BEEF-vdW run on Ti6Cd2C (Fm-3m, cubic) finished: N(E) within ~0.2 eV of E_F = 1.347 states/eV per atom, spin polarization around the Fermi energy = 22.84 %, largest atomic spin magnetic moment = 0.222 μB
HSE06 hybrid DFT run on PtCu5Al4 (P3m1, trigonal), -3.6% biaxial strain in the (0001) plane, other dimensions held finished: N(E) within ~0.2 eV of E_F = 0.318 states/eV per atom, total energy per atom referenced to zero strain = 37.46 meV atom⁻¹, mean in-plane stress (negative in compression) = -12.99 GPa
BLYP run on Sn4S3Te (C2/m), on the lattice of Ge4S3Te finished: N(E) within ~0.2 eV of E_F = 0.030 states/eV per atom
HSE06 hybrid DFT run on ordered Ta0.25Nb0.75B (Pm-3m, cubic), -1.6% uniaxial strain along [110] finished: N(E) within ~0.2 eV of E_F = 0.143 states/eV per atom, total energy per atom referenced to zero strain = 3.783 meV atom⁻¹, σ_uniaxial (tensile > 0) = -6.138 GPa
LDA (VWN) run on Sc3CoPt2 (P4/mmm, tetragonal) finished: N(E) within ~0.2 eV of E_F = 0.631 states/eV per atom, spin polarization around the Fermi energy = -4.65 %, largest atomic spin magnetic moment = 0.372 μB
DFT (PBEsol) run on tetragonal palladium(II) fluoride, started as Pnnm finished: N(E) within ~0.2 eV of E_F = 0.787 states/eV per atom, E − E_rutile = 0.010 meV atom⁻¹
WC run on AuCu2Li (I-4m2, tetragonal), on the lattice of AuCu2Mg finished: N(E) within ~0.2 eV of E_F = 0.282 states/eV per atom, mean Fermi velocity ⟨v_F⟩ = 9.611 10⁵ m/s
WC run on Nb2PtNi3 (Pmm2) finished: N(E) within ~0.2 eV of E_F = 0.712 states/eV per atom
WC run on Pb3Ge5 (R3m, rhombohedral), on the lattice of Sn3Ge5 finished: N(E) within ~0.2 eV of E_F = 0.209 states/eV per atom
optB86b-vdW run on Rh7Ag (Fm-3m, cubic), +2.4% biaxial strain in the (001) plane, other dimensions held finished: N(E) within ~0.2 eV of E_F = 1.723 states/eV per atom
PBEsol+SOC run on TiNi3SiGe (P-6m2, hexagonal) finished: N(E) within ~0.2 eV of E_F = 0.723 states/eV per atom
rMS-RPBEl run on TaNb2Mo3 (P2/m), -1.5% biaxial strain in the (001) plane finished: N(E) within ~0.2 eV of E_F = 0.635 states/eV per atom
r²SCAN+D3(BJ) run on CaAuAs (P-6m2), -1.2% uniaxial strain along [1-100] finished: N(E) within ~0.2 eV of E_F = 0.235 states/eV per atom, mean Fermi velocity ⟨v_F⟩ = 4.435 10⁵ m/s
HSE06 hybrid DFT run on Y3As2 (R-3m, rhombohedral) finished: N(E) within ~0.2 eV of E_F = 0.610 states/eV per atom
r2SCAN meta-GGA run on Ta5Nb2 (I4/mmm, tetragonal), -1.5% biaxial strain in the (001) plane (remark: doubtful: the k-mesh, or the interpolation on it, may be too coarse) finished: N(E) within ~0.2 eV of E_F = 1.315 states/eV per atom
r2SCAN meta-GGA run on cubic perovskite SrNbO3 (Pm-3m, cubic) finished: N(E) within ~0.2 eV of E_F = 0.244 states/eV per atom